First-principles data

compound  symmetry  case  theory  remark  result
Ag3O2  R-3m  -  AM05  -  DOS near E_F (about ±0.4 eV) 0.556 states/eV per atom; ω_max(Γ) of the simulation cell 528.7 cm⁻¹
Al2Ta  Cmmm  -  GGA-PBEsol  -  DOS near E_F (about ±0.2 eV) 0.453 states/eV per atom
Hf2Ti2SSe7  P3m1  +2% biaxial strain in the (0001) plane, other dimensions held  vdW-DF2  -  computed electronic band gap 0.18 eV
BaNbO6ScSr  Cm  -  HSE06 hybrid DFT  -  computed lowest direct band-gap energy E_dir 4.409 eV
BeMg4SSe4  R3m  -  GGA-PBEsol  -  formation energy per atom -1.11 eV/atom
Cd2HgS6Zn3  P3m1  +2% biaxial strain in (10-10), no Poisson relaxation  HSE06 hybrid DFT  -  computed electronic band gap 1.71 eV
MoSi6TaW  Fmm2  -  r2SCAN meta-GGA  -  DOS near E_F (about ±0.2 eV) 0.262 states/eV per atom
N5Nb4  I4/m  [100] axis strained uniaxially by -0.75%  MACE-MPA-0 (machine-learned potential)  without LO-TO splitting  highest Γ-point phonon frequency 519 cm⁻¹